Calculated properties

At the HSE06+D3 level, monoclinic Ga3InTe2Se2 (Cm) shows a calculated band gap of 1.0 eV.
According to DFT-HSE06, triclinic KSeO4 (P-1) has a calculated band gap of 5.4 eV.
At the DFT-r2SCAN level, orthorhombic RuMo3CN (Imm2) (-0.5% uniaxial strain along [100]) shows a calculated band gap of 0.0 eV.
According to MS0, Nb3B4 (Immm) (-1% biaxial strain in the (100) plane) has a calculated band gap of 0.0 eV. Experiment gives unstrained Nb3B4 (Immm) a band gap of 0 eV (metallic, no gap).
At the GW (G0W0@HSE06) level, monoclinic I2Br (C2) (-1% uniaxial strain along [100]) (remark: doubtful: the step to a band edge, which was taken from another method's bands, may not hold here) shows a calculated band gap of 2.9 eV.
According to evGW0@PBEsol, rhombohedral Ag2LaNaCl6 (R3) (at 6 GPa) has a calculated band gap of 4.9 eV.
At the DFT-HSE06 level, FeCo3Ni3 (Cm) shows a calculated band gap of 0.0 eV.
According to WC, orthorhombic NiCo3Ta2Si4 (C222) has a calculated band gap of 0.0 eV.